First-principles data

Mg₂ZnCd₃Se₃Te₃ (Cm) by HSE06 -> calculated band gap 1.5 eV
NaLuPoTe (R3m), 1 + 1 superlattice by HSE06 -> calculated band gap 1.7 eV
ZnSiSb₂ (Pna2₁) by HISS -> calculated band gap 1.2 eV
CsNaHgSe2 (I-4m2) by WC -> calculated band gap 0.5 eV
BaSrSeTe (R3m) by SCAN -> calculated band gap 2.1 eV
Ir2CuZn4 (Cmmm), on the lattice of Ir2AuZn4 by HSE06 -> calculated band gap 0.0 eV
Ge₃S₅Se (Cm) by HSEsol -> calculated band gap 0.9 eV
PdPtAgZn (I4/mmm) by HSE06 -> calculated band gap 0.0 eV
nisbite (NiSb₂) by HSE06 -> calculated band gap 0.0 eV
TaWRu₄Ag₂ (C2/m), on the lattice of TaWRu4Ir2 by HSE06 -> calculated band gap 0.0 eV
In2BiSbS6 (Pmn21), +1.5% biaxial strain in the (100) plane, other dimensions held by GW (G0W0@HSE06) -> calculated band gap 2.7 eV
MgSnSeO₆ (P312) by HSE06 -> calculated band gap 3.7 eV
CaAu₂In (Fm3̄m) by HSE06 -> calculated band gap 0.0 eV
CoAl3 (P4/mmm), on the lattice of TiAl3 by HISS -> calculated band gap 0.0 eV
ZrAu₂CuZn₂ (C2/m) by HSE06 -> calculated band gap 0.0 eV
MnVF6 (R-3) by HSE06 (remark: doubtful: it relaxed to a cell whose proportions differ from the given one's by over 8%) -> calculated band gap 2.8 eV
HgAg₂SiS₄ (I4̄2m) by mTASK -> calculated band gap 1.4 eV
Nb₅Mo₃ (P4/mmm), -1% biaxial strain in the (100) plane by r2SCAN+D3(BJ)-ATM -> calculated band gap 0.0 eV
ZnIn2TiO6 (R3) by DSH -> calculated band gap 4.9 eV
Ru₂ZrGe (P4/mmm) by HSEsol -> calculated band gap 0.0 eV
SrAg4Sb2 (R-3m), +3% uniaxial strain along [11-20], other dimensions held by r2SCAN+SOC -> calculated band gap 0.0 eV
wurtzite BP (P6₃mc), +0.8% uniaxial strain along [11-20] by HSE06 -> calculated band gap 1.8 eV [experiment: unstrained BP (adamantine, F-43m): band gap = 2.0 eV (300 K)]
GdGaO₃ (R3̄c), on the lattice of GdAlO3 by HSE06 -> calculated band gap 6.7 eV
NbZn₂Ag (P4/mmm) by HSE06 -> calculated band gap 0.0 eV